Relaxed structures from a DFT study of the reaction Ta-N-H* + TiCl4 → Ta-N-TiCl3* + HCl (next cycle's ligand exchange; following N-H* + TaCl5 → N-TaCl4* + HCl and then N-TaCl4* + NH3 → N-TaCl3(NH2)* + HCl and then N-TaCl3(NH2)* + NH3 → N-TaCl2(NH2)2* + HCl and then N-TaCl2(NH2)2* + NH3 → N-TaCl(NH2)3* + HCl and then N-TaCl(NH2)3* + NH3 → N-Ta(NH2)4* + HCl; the grafted Ta is bonded to one NH of the surface) on β-Si3N4(0001) with 6.0 NH2 and 6.0 NH per nm²

They can include metastable forms, forms that only their symmetry keeps from distorting, and reference structures, such as a clean host or a free molecule. Many lattices were held, and may come from another functional. Learned potentials proposed many of the starting structures, and made any amorphous part.

A slab (3 Cl, 51 H, 73 N, 45 Si, 1 Ta and 1 Ti atoms), relaxed in r2SCAN+rVV10 with the first 60 atoms held:
174
Lattice="13.1581 0 0 -6.5791 11.3953 0 0 0 27.5" pbc="T T F"
H 10.907 0.976 6
H 6.859 1.361 6
H 1.971 1.461 6
H 4.328 4.775 6
H 0.28 5.159 6
H 8.55 5.26 6
H -2.251 8.573 6
H 6.859 8.958 6
H 1.971 9.058 6
H 4.546 1.866 6.36
H -0.657 2.727 6.36
H 9.268 3.005 6.359
H -2.033 5.664 6.36
H 5.922 6.525 6.36
H 2.69 6.803 6.359
H 4.546 9.463 6.36
H -0.657 10.323 6.36
H -3.89 10.602 6.359
N 8.772 0 7.197
Si 10.487 0.212 7.197
Si 7.731 1.378 7.197
Si 1.52 2.207 7.197
N -0.203 2.392 7.197
N 4.609 2.426 7.197
N 8.752 2.779 7.197
N 2.193 3.798 7.197
Si 3.908 4.011 7.197
Si 1.152 5.177 7.197
Si 8.099 6.006 7.197
N -1.97 6.225 7.197
N 6.376 6.19 7.197
N 2.173 6.577 7.197
N -4.386 7.597 7.197
Si -2.672 7.809 7.197
Si 7.731 8.975 7.197
Si 1.52 9.804 7.197
N -0.203 9.989 7.197
N 4.609 10.023 7.197
N -4.406 10.375 7.197
N 4.386 0 8.649
N 10.985 1.02 8.649
N 1.97 1.372 8.649
N 6.782 1.406 8.649
Si 5.059 1.591 8.649
Si -1.152 2.42 8.649
Si 9.251 3.586 8.649
N -2.193 3.798 8.649
N 4.406 4.818 8.649
N 0.203 5.205 8.649
N 8.549 5.171 8.649
Si -1.52 5.39 8.649
Si 5.427 6.218 8.649
Si 2.672 7.384 8.649
N 4.386 7.597 8.649
N -2.173 8.617 8.649
N 1.97 8.969 8.649
N 6.782 9.003 8.649
Si 5.059 9.188 8.649
Si -1.152 10.017 8.649
Si -3.908 11.183 8.649
Si 10.492 0.202 10.103
Si 7.738 1.392 10.103
Si 1.504 2.207 10.103
N -0.22 2.392 10.095
N 4.62 2.415 10.096
N 8.76 2.793 10.095
N 2.192 3.798 10.127
Si 3.912 3.998 10.101
Si 1.157 5.187 10.102
Si 8.087 6.006 10.104
N -1.962 6.212 10.094
N 6.361 6.191 10.095
N 2.184 6.588 10.094
N -4.385 7.597 10.129
Si -2.664 7.797 10.1
Si 7.74 8.986 10.1
Si 1.505 9.805 10.098
N -0.218 9.989 10.092
N 4.615 10.009 10.096
N -4.4 10.39 10.094
N 2.192 11.393 10.132
Si -1.17 10.012 11.548
N 4.384 0.006 11.642
N 10.988 1.003 11.556
N 1.952 1.377 11.555
N 6.798 1.419 11.558
Si 5.08 1.591 11.558
Si -1.163 2.409 11.559
Si 9.245 3.604 11.56
N -2.193 3.799 11.648
N 4.407 4.804 11.555
N 0.216 5.225 11.554
N 8.528 5.176 11.558
Si -1.506 5.388 11.559
Si 5.421 6.203 11.557
Si 2.672 7.394 11.55
N -2.169 8.605 11.55
N 1.947 8.966 11.555
N 6.795 9.012 11.554
Si 5.077 9.183 11.552
Si -3.913 11.202 11.555
N 4.388 7.595 11.655
N -0.159 2.412 12.94
N 4.58 2.454 12.946
N 8.749 2.728 12.94
N 6.424 6.21 12.94
N -2.018 6.259 12.934
N -0.162 10.045 12.927
N 4.568 10.058 12.929
N -4.402 10.324 12.936
Si 10.48 0.236 13.025
Si 7.723 1.368 13.027
Si 1.537 2.207 13.022
Si 3.9 4.018 13.016
Si 1.134 5.148 13.024
Si 8.121 6.002 13.03
N 2.186 6.518 12.951
Si -2.685 7.83 13.014
Si 7.731 8.96 13.01
Si 1.525 9.831 12.995
N 8.776 -0.001 13.176
N 2.197 3.797 13.162
N 8.769 7.596 13.176
H 4.161 1.823 13.631
H 9.498 2.695 13.632
H -0.495 3.093 13.623
H -2.413 5.628 13.632
H 2.989 6.371 13.572
H 6.064 6.853 13.644
H -3.645 10.268 13.62
H -0.489 10.746 13.597
H 4.283 9.436 13.678
H 1.819 7.864 14.082
N 10.898 1.125 14.436
N 6.745 1.261 14.443
N 2.111 1.392 14.43
N 4.317 4.935 14.426
N 0.139 5.059 14.411
N 8.681 5.186 14.432
N -2.234 8.757 14.402
N 1.92 8.864 14.396
N 6.736 8.949 14.443
H -1.245 8.979 14.424
H 1.82 0.435 14.572
H 11.866 1.354 14.611
H 6.089 2.003 14.642
H 8.398 4.237 14.622
H 5.302 5.097 14.596
H -0.557 5.767 14.596
H 6.237 9.822 14.587
H 10.415 0.826 15.274
H 7.247 0.959 15.271
H 2.038 1.93 15.285
H 3.855 4.599 15.264
H 0.567 4.739 15.271
H 8.822 5.727 15.273
H -2.512 8.307 15.268
H 7.302 8.748 15.262
H 4.86 8.657 15.662
Ta 2.246 8.929 16.285
N 4.222 8.968 16.393
H -0.525 8.937 16.519
Cl -1.698 6.477 16.941
H 2.783 6.359 16.967
N 2.056 7.067 16.977
N 0.247 8.816 17.168
H 4.75 9.102 17.248
N 2.197 10.745 17.156
H 3.036 11.29 17.312
H 1.446 11.12 17.72
Ti 0.404 6.76 17.835
Cl 0.825 4.513 17.906
H 0.041 9.386 17.982
Cl 0.467 7.354 19.971

A slab (3 Cl, 51 H, 73 N, 45 Si, 1 Ta and 1 Ti atoms), relaxed in r2SCAN+rVV10 with the first 60 atoms held:
174
Lattice="13.1581 0 0 -6.5791 11.3953 0 0 0 27.5" pbc="T T F"
H 10.907 0.976 6
H 6.859 1.361 6
H 1.971 1.461 6
H 4.328 4.775 6
H 0.28 5.159 6
H 8.55 5.26 6
H -2.251 8.573 6
H 6.859 8.958 6
H 1.971 9.058 6
H 4.546 1.866 6.36
H -0.657 2.727 6.36
H 9.268 3.005 6.359
H -2.033 5.664 6.36
H 5.922 6.525 6.36
H 2.69 6.803 6.359
H 4.546 9.463 6.36
H -0.657 10.323 6.36
H -3.89 10.602 6.359
N 8.772 0 7.197
Si 10.487 0.212 7.197
Si 7.731 1.378 7.197
Si 1.52 2.207 7.197
N -0.203 2.392 7.197
N 4.609 2.426 7.197
N 8.752 2.779 7.197
N 2.193 3.798 7.197
Si 3.908 4.011 7.197
Si 1.152 5.177 7.197
Si 8.099 6.006 7.197
N -1.97 6.225 7.197
N 6.376 6.19 7.197
N 2.173 6.577 7.197
N -4.386 7.597 7.197
Si -2.672 7.809 7.197
Si 7.731 8.975 7.197
Si 1.52 9.804 7.197
N -0.203 9.989 7.197
N 4.609 10.023 7.197
N -4.406 10.375 7.197
N 4.386 0 8.649
N 10.985 1.02 8.649
N 1.97 1.372 8.649
N 6.782 1.406 8.649
Si 5.059 1.591 8.649
Si -1.152 2.42 8.649
Si 9.251 3.586 8.649
N -2.193 3.798 8.649
N 4.406 4.818 8.649
N 0.203 5.205 8.649
N 8.549 5.171 8.649
Si -1.52 5.39 8.649
Si 5.427 6.218 8.649
Si 2.672 7.384 8.649
N 4.386 7.597 8.649
N -2.173 8.617 8.649
N 1.97 8.969 8.649
N 6.782 9.003 8.649
Si 5.059 9.188 8.649
Si -1.152 10.017 8.649
Si -3.908 11.183 8.649
Si 10.492 0.201 10.101
Si 7.738 1.389 10.101
Si 1.506 2.208 10.102
N -0.219 2.392 10.095
N 4.616 2.413 10.095
N 8.761 2.79 10.093
N 2.191 3.799 10.128
Si 3.913 3.998 10.102
Si 1.157 5.188 10.102
Si 8.088 6.008 10.101
N -1.961 6.213 10.095
N 6.362 6.191 10.094
N 2.183 6.589 10.094
N -4.384 7.598 10.13
Si -2.663 7.798 10.103
Si 7.74 8.987 10.1
Si 1.504 9.803 10.101
N -0.221 9.988 10.096
N 4.615 10.009 10.095
N -4.4 10.39 10.095
N 2.192 11.392 10.131
N 8.537 5.176 11.55
Si 2.675 7.397 11.549
N 4.38 0.002 11.649
N 10.989 1.005 11.552
N 1.952 1.379 11.556
N 6.794 1.417 11.552
Si 5.074 1.588 11.557
Si -1.16 2.409 11.559
Si 9.248 3.603 11.552
N -2.191 3.799 11.648
N 4.409 4.802 11.554
N 0.215 5.228 11.558
Si -1.507 5.388 11.559
Si 5.422 6.201 11.557
N -2.167 8.6 11.559
N 1.945 8.966 11.559
N 6.795 9.011 11.552
Si 5.079 9.183 11.552
Si -1.169 10.009 11.555
Si -3.919 11.2 11.559
N 4.39 7.596 11.653
N -0.155 2.414 12.94
N 4.58 2.454 12.942
N 8.751 2.727 12.93
N 6.43 6.205 12.933
N -2.024 6.252 12.941
N 2.2 6.516 12.949
N -0.164 10.038 12.94
N 4.563 10.061 12.925
N -4.422 10.326 12.94
Si 10.474 0.236 13.015
Si 7.719 1.371 13.017
Si 1.542 2.21 13.023
Si 3.909 4.021 13.023
Si 1.145 5.151 13.018
Si 8.124 5.998 13.021
Si -2.687 7.827 13.024
Si 7.718 8.954 13.018
Si 1.528 9.829 13.008
N 8.771 0.006 13.17
N 2.201 3.8 13.166
N 8.767 7.596 13.179
H 4.172 1.824 13.635
H 9.5 2.697 13.622
H -0.495 3.084 13.632
H -2.471 5.62 13.612
H 3.013 6.359 13.559
H -3.667 10.281 13.626
H -0.487 10.748 13.602
H 6.066 6.828 13.652
H 4.26 9.434 13.664
H 1.88 7.89 14.049
N 10.898 1.124 14.428
N 6.739 1.28 14.434
N 2.114 1.393 14.429
N 4.325 4.943 14.416
N 0.142 5.088 14.418
N 8.708 5.168 14.416
N -2.251 8.735 14.421
N 1.958 8.879 14.4
N 6.704 8.914 14.431
H 8.37 4.223 14.542
H -0.58 5.792 14.496
H -1.303 9.064 14.535
H 1.806 0.445 14.594
H 11.866 1.338 14.622
H 6.099 2.038 14.629
H 5.299 5.131 14.613
H 6.217 9.778 14.638
H 10.371 0.884 15.256
H 7.257 1.003 15.259
H 2.106 1.943 15.278
H 3.839 4.699 15.271
H 0.642 4.968 15.291
H 8.573 5.697 15.27
H -2.696 8.49 15.294
H 7.18 8.572 15.26
H 4.818 8.175 15.406
H -0.08 7.748 15.836
N 4.162 8.172 16.195
Ta 2.297 8.878 16.315
N 0.567 7.929 16.594
Cl 6.582 6.38 16.898
N 2.244 10.748 16.914
H 3.073 11.285 17.141
H 1.427 11.202 17.302
H 0.305 7.398 17.412
Ti 4.592 7.179 17.726
Cl 3.606 5.124 17.883
N 2.689 7.954 18.29
H 2.09 7.213 18.633
H 2.792 8.642 19.03
Cl 5.505 8.403 19.381
